Simulation summary

| formula | space group | system | functional | remark | result |
|---|---|---|---|---|---|
| KMgScN2 | P-4m2 | +0.8% uniaxial strain along [001] | DFT-PBEsol | - | strain energy 0.260 meV per atom; uniaxial stress (+ tensile, − compressive) 0.533 GPa |
| HfCsBr₃ | P6₃/mmc | - | LAK | - | D(E) averaged from about 0.2 eV below to about 0.2 eV above EF 0.515 states/eV per atom |
| Si3Ge2Sn | P3m1 | - | PET-OMat-S (machine-learned potential) | - | min. optical phonon freq. at Γ (imag. as negative) 53.38 1/cm |
| ZnAu₂SiH₈ | P3m1 | - | optB88-vdW | doubtful: it includes the strain energy of another functional's geometry | formation energy per atom 0.43 eV atom⁻¹ |
| MoTaS₂Se₂ | - | 2D sheet | DFT-PBE | - | D(E) averaged from about 0.2 eV below to about 0.2 eV above EF 0.497 states/eV per atom |
| Ce2SnS5 | Pbam | - | DFT-PBE | doubtful | D(E) averaged from about 0.4 eV below to about 0.4 eV above EF 1.125 states/eV per atom; spin polarization ratio near the Fermi energy 72.35 % |
| Mg₃SiTe | Pmmm | - | DFT (LDA) | - | ρ 2.940 g/cm³; average nearest-neighbour interatomic distance 2.606 Å; lattice constant a 4.238 Å; b-axis lattice constant 4.889 Å; c-axis lattice parameter 6.231 Å; mean radius of the first coordination shell around the magnesium site 2.819 Å |
| MoGeSi | I4mm | +3% biaxial strain parallel to (001), zero out-of-plane strain | RPBE | doubtful | D(E) averaged from about 0.2 eV below to about 0.2 eV above EF 0.131 states/eV per atom |
| ScLuSi₂O₇ | C2/c | - | DFT (LDA) | - | CBM effective mass 2.59 m_e |
| Mg2CdBeS4 | Cm | - | DFT-PBEsol | - | min. optical phonon freq. at Γ (imag. as negative) 54.61 1/cm; one-third of the trace of the high-frequency dielectric tensor 4.981; static refractive index n(0) averaged over directions 2.232 |
| TiZrMn₂O₆ | R3 | +1.5% biaxial strain parallel to (0001), zero out-of-plane strain | SevenNet-0 (machine-learned potential) | - | strain energy 6.053 meV per atom; average in-plane stress (tensile positive) 5.201 GPa |
| Al₄CuAu | Cccm | +1.2% uniaxial strain parallel to [100] | DFT-PBEsol | - | longest Cu–X distance (X = first-shell neighbor) 2.648 Å; mean transverse strain ε_trans -0.429 % |